(0 0 1)-oriented TiVSi4 surface [#13], 11.5-Å-thick slab; rev-vdW-DF2; density of states within about 0.2 eV of the Fermi level 0.538 states/eV per atom
(0 0 1)-oriented MnP-type platinum monogermanide surface [#62], 9.2-Å-thick slab; SCAN (remark: doubtful); density of states within about 0.2 eV of the Fermi level 0.426 states/eV per atom
CoNiSi4 [#166]; PBE (remark: doubtful); density of states within about 0.2 eV of the Fermi level 0.192 states/eV per atom
(1 1 0)-oriented TaW2Mo2 surface [#139], 4.5-Å-thick slab; PBE; density of states within about 0.2 eV of the Fermi level 1.167 states/eV per atom
Ga4AlN3P2 [#160]; PBEsol; density of states within about 0.2 eV of the Fermi level 0.046 states/eV per atom; shear modulus (Hill average) 68.54 GPa; Young's modulus (Hill average) 173.9 GPa; elastic constant C11 221.2 GPa; elastic constant C12 72.83 GPa; elastic constant C13 65.86 GPa
(0 1 0)-oriented CaLaCu4Ge4 surface [#12], 4.2-Å-thick slab; PBE; density of states within about 0.2 eV of the Fermi level 0.585 states/eV per atom
(1 0 0)-oriented WMoN2 surface [#44], 8.6-Å-thick slab; optB88-vdW; density of states within about 0.2 eV of the Fermi level 0.589 states/eV per atom
(1 1 1)-oriented L12 trinickel silicide surface, 8.0-Å-thick slab; PBEsol; density of states within about 0.2 eV of the Fermi level 1.002 states/eV per atom